With DFT (LDA), we obtain for RhIn2 in Fm-3m a heat of formation of -0.3 eV atom⁻¹.

With PET-OMAD-S (machine-learned potential), we obtain for orthorhombic Sc2TiN3 in Immm, No. 71 (on the lattice of Sc2ZrN3) (remark: without LO-TO splitting) an ω_max(Γ) of 547 cm^-1.

With hybrid DFT (HSE06), we obtain for cubic RhNi7 in Fm-3m, No. 225 a lowest Γ-point phonon frequency excluding acoustic modes (imaginary reported as negative) of 125.3 cm^-1.

Calculations on hexagonal CePdBi in P63/mmc, No. 194 (on the lattice of CePdSb) with DFT-PBEsol (remark: without LO-TO splitting) yield an ω_max(Γ) of 201 cm^-1.

Calculations on cubic Ra2ZnWO6 in Fm-3m, No. 225 with DFT (LDA) yield a lowest Γ-point phonon frequency excluding acoustic modes (imaginary reported as negative) of 102.5 cm^-1.

With rVV10, we obtain for ZrTiTe4 in P2/m (at 1.5 GPa) a D(E) averaged from about 0.2 eV below to about 0.2 eV above E_F of 0.400 states/eV per atom.

Calculations on rhombohedral nickel oxide in R-3m, No. 166 (-2.25% uniaxial strain along [11-20], other dimensions held) with PBEsol+DMFT yield a largest long-lived d-shell local moment in the paramagnetic state of 1.872 Bohr magnetons and a largest instantaneous d-shell moment m_inst of 1.904 Bohr magnetons.

With DFT (LDA), we obtain for InAlGa2PSb3 in Cm a volume of 27 Å³/atom.

Calculations on trigonal MgZn5Te6 in P3m1, No. 156 (-1.6% biaxial strain in the (10-10) plane) with hybrid DFT (HSE06) yield a calculated lowest direct bandgap of 2.285 eV.

With SCAN, we obtain for Ag4Al in C2/m (on the lattice of Ag4In) a calculated electronic band gap of 0.0 eV.

With DFT (r2SCAN), we obtain for rhombohedral Be2Zn3S5 in R3m, No. 160 a volume of 18 Å³/atom.

Calculations on L10 NiFe in P4/mmm (+0.5% biaxial strain in the (110) plane) with hybrid DFT (HSE06) (remark: doubtful: it relaxed to a cell whose proportions differ from the given one's by over 8%) yield a calculated electronic band gap of 0.0 eV.

Calculations on Ga2Sb2Te5Se in Cm with r²SCAN+D4+SOC (remark: doubtful) yield a CBM effective mass of 0.40 m0.

Calculations on rhombohedral Ga5PN3Sb in R3m, No. 160 with HSE12s yield a D(E) averaged from about 0.2 eV below to about 0.2 eV above E_F of 0.120 states/eV per atom.

Calculations on trigonal CdGa2GeO6 in P-3m1, No. 164 with SevenNet-l3i5+D3(BJ) (machine-learned potential) (remark: without LO-TO splitting) yield an ω_max(Γ) of 752 cm^-1.

With DFT-PBEsol, we obtain for trigonal Fe3Al2Ge in P-3m1, No. 164 an isotropic aggregate V_S of 4.071 km/s and a Debye characteristic temperature from elastic data of 598.7 K.